At the SevenNet-0 (machine-learned potential) level, Ba$_3$GaPO$_7$ (space group P6$_3$mc, #186) (remark: without LO-TO splitting) shows a top optical phonon of 1062 cm-1.

At the PET-OMat-S+D3(BJ) (machine-learned potential) level, Sc$_3$In$_2$N$_5$ (space group R$\bar{3}$m, #166) (remark: without LO-TO splitting) shows a top optical phonon of 641 cm-1.

At the MACE-MPA-0+D3(BJ) (machine-learned potential) level, BaSrAs$_4$O$_{12}$ (space group P2/m, #10) (remark: without LO-TO splitting) shows a top optical phonon of 726 cm-1.

According to PET-OMat-S+D3(BJ) (machine-learned potential), Zn2SnGeN4 (space group Pc) (remark: without LO-TO splitting) has a top optical phonon of 703 cm-1.

According to SevenNet-0 (machine-learned potential), ZrNbO$_4$ (space group P$\bar{4}$m2, #115) (remark: without LO-TO splitting) has a top optical phonon of 535 cm-1.

At the DFT-PBE level, In$_2$AlAs$_2$Sb (space group P3m1, #156) (-2.4% biaxial strain parallel to (0001)) (remark: without LO-TO splitting) shows a top optical phonon of 332 cm-1.

At the PET-OMat-S (machine-learned potential) level, Al$_2$PAs (space group Cm, #8) (remark: without LO-TO splitting) shows a top optical phonon of 417 cm-1.

At the DFT-PBEsol level, NaCl-type lutetium monobismuthide (under uniaxial strain of +0.8% in the [111] direction) (remark: without LO-TO splitting) shows a top optical phonon of 121 cm-1.

At the GFN1-xTB (tight binding) level, In$_4$As$_3$P (space group P$\bar{4}$3m, #215) (+2.4% biaxial strain parallel to (001)) (remark: without LO-TO splitting) shows a top optical phonon of 315 cm-1.

According to CHGNet 0.3.0 (machine-learned potential), hcp elemental cadmium (-4.5% biaxial strain parallel to (10$\bar{1}$0)) (remark: without LO-TO splitting) has a top optical phonon of 56 cm-1.

At the DFT-PBEsol level, CdZnSe$_2$ (space group P3m1, #156) (remark: without LO-TO splitting) shows a top optical phonon of 210 cm-1.

At the DFT-PBE level, Cd$_2$BeS$_2$Se (space group P3m1, #156) (remark: without LO-TO splitting) shows a top optical phonon of 528 cm-1.

At the PET-MAD-S 1.6 (machine-learned potential) level, WMo$_2$N$_3$ (space group P6$_3$/mmc, #194) (remark: without LO-TO splitting) shows a top optical phonon of 592 cm-1.

At the DFT-PBEsol level, Au$_2$Pb (space group Fd$\bar{3}$m, #227) (+3.6% biaxial strain parallel to (110)) (remark: without LO-TO splitting) shows a top optical phonon of 182 cm-1.

At the GFN1-xTB (tight binding) level, GeSi2 (space group C2/m) (+3% biaxial strain in the (001) plane, other dimensions held) (remark: without LO-TO splitting) shows a top optical phonon of 377 cm-1.

According to DFT-PBEsol, InLiO (space group P4/mmm, #123) (remark: without LO-TO splitting) has a top optical phonon of 368 cm-1.